Computed values

According to LAK, Ti3MoSi8 (P2/m) has a density of states within about 0.4 eV of the Fermi energy of 0.497 states/eV per atom.

At the r²SCAN level, Ni1 Pt3 Si8 Ti4 (Pm) shows a density of states within about 0.4 eV of the Fermi energy of 0.519 states/eV per atom.

According to GGA-PBEsol, Co1 Pd1 Si4 (R3̄m) has a density of states within about 0.4 eV of the Fermi energy of 0.230 states/eV per atom.

According to GGA-PBE, ordered Cs₀.₅Na₀.₅Cd₄Bi₃ (Pmmm) (-0.75% isotropic strain within the (001) plane) has a density of states within about 0.4 eV of the Fermi energy of 0.288 states/eV per atom and a mean in-plane stress (negative in compression) of -0.140 GPa.

According to r²SCAN, HfTa3O8 (Pmmm) (on the lattice of HfV3O8) has a density of states within about 0.4 eV of the Fermi energy of 0.380 states/eV per atom.

According to r²SCAN, Cr1 Mo7 N8 (Cm) ((001) biaxial strain, ε_∥ = -1.5%, ε_⊥ = 0) has a density of states within about 0.4 eV of the Fermi energy of 0.408 states/eV per atom.

According to r²SCAN, Sn4Ge3Si5 (Cm) (-1% biaxial strain in the (010) plane) has a density of states within about 0.4 eV of the Fermi energy of 0.043 states/eV per atom.

According to r²SCAN, ordered Zr₀.₅Ti₀.₅N (P3m1) has a density of states within about 0.4 eV of the Fermi energy of 0.378 states/eV per atom.

According to LDA, spinel V₂AlO₄ (Fd3̄m) has a density of states within about 0.4 eV of the Fermi energy of 0.598 states/eV per atom.

At the PBE+D3(BJ) level, Bi2 S1 (P3̄m1) shows a density of states within about 0.4 eV of the Fermi energy of 0.363 states/eV per atom.

At the RPBE level, C1 Ge2 Mn2 Y1 (P4/mmm) (ferromagnetic) shows a density of states within about 0.4 eV of the Fermi energy of 0.679 states/eV per atom, a spin polarisation of the electronic states near the Fermi level of -13.80 % and a largest atomic spin magnetic moment of 0.722 μ_B.

At the GGA-PBE level, In3 P1 Sb2 (Fmm2) (remark: doubtful: the cell's symmetry or starting geometry may have kept it from a lower structure) shows a density of states within about 0.4 eV of the Fermi energy of 0.553 states/eV per atom and a ΔE relative to the I4/mmm configuration of -0.020 meV per atom.

According to GGA-PBE, RuCo2Pt2Si10 (I4mm) (at 12 GPa) has a density of states within about 0.4 eV of the Fermi energy of 0.273 states/eV per atom.

According to GGA-PBE, Ge3NbO8 (P-4m2) (on the lattice of Hf3NbO8) has a density of states within about 0.4 eV of the Fermi energy of 0.150 states/eV per atom.

According to AM05, MgLi2P (Pnma) has a density of states within about 0.4 eV of the Fermi energy of 0.291 states/eV per atom.

According to GGA-PBE, C2 Ge1 Ti3 (P6₃/mmc) (-0.75% isotropic strain within the (0001) plane) has a density of states within about 0.4 eV of the Fermi energy of 0.304 states/eV per atom.

According to r²SCAN, ordered Zr₀.₂₅Ti₀.₇₅Si₂ (Amm2) (uniaxial strain ∥ [010]: +1.6%, transverse dimensions constant) has a density of states within about 0.4 eV of the Fermi energy of 0.277 states/eV per atom, an elastic strain energy of 2.986 meV per atom and a σ (uniaxial, tension positive) of 4.239 GPa.

At the r²SCAN level, Mo1 N2 Ti3 (C222₁) shows a density of states within about 0.4 eV of the Fermi energy of 0.636 states/eV per atom.

According to LAK, C3 Hf1 Nb1 Ta1 (P3̄m1) (P3̄m1 ordering, 33% unlike pairs) has a density of states within about 0.4 eV of the Fermi energy of 0.281 states/eV per atom.

According to GGA-PBEsol, MgRh6P4 (P-6m2) (-1% biaxial strain in the (0001) plane) has a density of states within about 0.4 eV of the Fermi energy of 0.436 states/eV per atom, an elastic strain energy of 2.854 meV per atom and a mean in-plane stress (negative in compression) of -3.186 GPa.

At the GGA-PBE level, L12 Fe3Ga (Pm-3m) (no spin) shows a density of states within about 0.4 eV of the Fermi energy of 2.297 states/eV per atom.

At the vdW-DF-cx level, ordered NiSi₀.₂₅Ge₀.₇₅ (Pmn2₁) (+2% axial strain in the [001] direction) shows a density of states within about 0.4 eV of the Fermi energy of 0.299 states/eV per atom.

At the r²SCAN level, Au9InSn2 (P2) (+1.2% biaxial strain in the (001) plane) shows a density of states within about 0.4 eV of the Fermi energy of 0.297 states/eV per atom and a mean in-plane stress (negative in compression) of 0.951 GPa.

According to GGA-PBEsol, Fe2 Mn1 Ni9 (Cmmm) ((100) biaxial strain, ε_∥ = +3%, ε_⊥ = 0) has a density of states within about 0.4 eV of the Fermi energy of 0.854 states/eV per atom, a spin polarisation of the electronic states near the Fermi level of -40.30 %, a largest atomic spin magnetic moment of 3.353 μ_B, an elastic strain energy of 28.43 meV per atom and a mean in-plane stress (negative in compression) of 13.17 GPa.

At the GGA-PBE level, ZrTa2C3 (C2/c) shows a density of states within about 0.4 eV of the Fermi energy of 0.291 states/eV per atom and a ΔE relative to the Immm configuration of 0.244 meV per atom.

At the r²SCAN level, Fe2 Tl1 (Cmmm) (remark: not the ground state) shows a density of states within about 0.4 eV of the Fermi energy of 0.514 states/eV per atom and a largest atomic spin magnetic moment of 2.732 μ_B.